{"compound": "protonolysis channel of the gas-phase ZrCl₄ + (CH₃)₃CNH₂ reaction leading to Zr((CH₃)₃CNH)Cl₃ + HCl", "method": "PBE0-D3(BJ)//ωB97X-D3(BJ)", "remark": "the same calculation in ωB97M-V missed its lab check on transition metals' reaction enthalpies", "reaction enthalpy at 298 K [kJ/mol]": 59.5}
{"compound": "the gas-phase insertion VCl4 + SiF2 → V(SiClF2)Cl3", "method": "CCSD(T)//ωB97X-D3(BJ)", "remark": "the same calculation in ωB97M-V missed its lab check on transition metals' reaction enthalpies", "reaction enthalpy at 298 K [kJ/mol]": -118.0}
{"compound": "the gas-phase protolysis In(CH3)3 + HN(CH3)2 → In(N(CH3)2)(CH3)2 + CH4", "method": "CCSD(T)//ωB97X-D3(BJ)", "reaction enthalpy at 298 K [kJ/mol]": -54.0}
{"compound": "the gas-phase ligand exchange Ta(CH3)3Cl2 + SiH3N(CH3)2 → Ta(N(CH3)2)(CH3)3Cl + SiH3Cl", "method": "r²SCAN-D4//ωB97X-D3(BJ)", "remark": "not checked against measurements", "reaction enthalpy at 298 K [kJ/mol]": 22.5}
{"compound": "gas-phase proton-transfer reaction GeCl₄ + HBr → GeBrCl₃ + HCl", "method": "PBE0-D3(BJ)//ωB97X-D3(BJ)", "reaction enthalpy at 298 K [kJ/mol]": -7.9}
{"compound": "ligand-exchange pathway from InCl₃ + GeH₄ to InHCl₂ + GeH₃Cl in the gas phase", "method": "PW6B95-D3(BJ)//ωB97X-D3(BJ)", "remark": "not checked against measurements", "reaction enthalpy at 298 K [kJ/mol]": 22.3}
{"compound": "the gas-phase oxidative addition Rh(acac)(CO) + PH3 → RhH(acac)(PH2)(CO)", "system": "acac: acetylacetonate", "method": "r²SCAN-D4//ωB97X-D3(BJ)", "remark": "the same calculation in ωB97M-V missed its lab check on transition metals' reaction enthalpies; the bond is only partly broken in the product", "reaction enthalpy at 298 K [kJ/mol]": -151.3}
{"compound": "protonolysis channel of the gas-phase NbBr₅ + (CH₃)₂NNH₂ reaction leading to Nb(CH₃N(CH₃)NH)Br₄ + HBr", "method": "PW6B95-D3(BJ)//ωB97X-D3(BJ)", "remark": "the same calculation in ωB97M-V missed its lab check on transition metals' reaction enthalpies", "reaction enthalpy at 298 K [kJ/mol]": -34.1}
{"compound": "gas-phase proton-transfer reaction MoOCl₄ + CH₃CH₂OH → MoO(CH₃CH₂O)Cl₃ + HCl", "method": "PBE0-D3(BJ)//ωB97X-D3(BJ)", "remark": "the same calculation in ωB97M-V missed its lab check on transition metals' reaction enthalpies", "reaction enthalpy at 298 K [kJ/mol]": -35.9}
{"compound": "the gas-phase protolysis RhCl(PF3)2 + HN(CH3)2 → Rh(N(CH3)2)(PF3)2 + HCl", "method": "PW6B95-D3(BJ)//ωB97X-D3(BJ)", "remark": "the same calculation in ωB97M-V missed its lab check on transition metals' reaction enthalpies", "reaction enthalpy at 298 K [kJ/mol]": 66.8}
{"compound": "gas-phase proton-transfer reaction SiCl(CH₃)₃ + CH₃CH₂OH → Si(CH₃)₃(OCH₂CH₃) + HCl", "method": "PW6B95-D3(BJ)//ωB97X-D3(BJ)", "reaction enthalpy at 298 K [kJ/mol]": 7.1}
{"compound": "gas-phase proton-transfer reaction SiHCl₂F + HF → SiHClF₂ + HCl", "method": "CCSD(T)//ωB97X-D3(BJ)", "reaction enthalpy at 298 K [kJ/mol]": -56.7}
{"compound": "protonolysis channel of the gas-phase WBr₅ + CH₃CH(CH₃)OH reaction leading to W(CH₃CH(CH₃)O)Br₄ + HBr", "method": "PW6B95-D3(BJ)//ωB97X-D3(BJ)", "remark": "the same calculation in ωB97M-V missed its lab check on transition metals' reaction enthalpies; strong spin-orbit coupling is left out", "reaction enthalpy at 298 K [kJ/mol]": -48.6}
{"compound": "gas-phase oxidative addition Rh(C2H4)Cp + Cl2 → Rh(C2H4)CpCl2", "method": "CCSD(T)//ωB97X-D3(BJ)", "remark": "the same calculation in ωB97M-V missed its lab check on transition metals' reaction enthalpies", "reaction enthalpy at 298 K [kJ/mol]": -320.6}
{"compound": "gas-phase abstraction Cu(P(CH3)3)(acac) + O → Cu(CH3C(O)CHC(CH2)O)(P(CH3)3) + OH", "system": "acac: acetylacetonate", "method": "ωB97M-V//ωB97X-D3(BJ)", "remark": "this method missed its lab check on transition metals' reaction enthalpies", "reaction enthalpy at 298 K [kJ/mol]": -33.5, "Gibbs energy of reaction at 100 °C and 1 bar [kJ/mol]": -43.0, "Gibbs energy of reaction at 200 °C and 1 bar [kJ/mol]": -46.0, "Gibbs energy of reaction at 300 °C and 1 bar [kJ/mol]": -49.2, "Gibbs energy of reaction at 400 °C and 1 bar [kJ/mol]": -52.4}
{"compound": "gas-phase abstraction from SiH₃N(CH₃)₂ by atomic bromine to form SiH₂N(CH₃)₂ and HBr", "method": "PW6B95-D3(BJ)//ωB97X-D3(BJ)", "reaction enthalpy at 298 K [kJ/mol]": 2.6}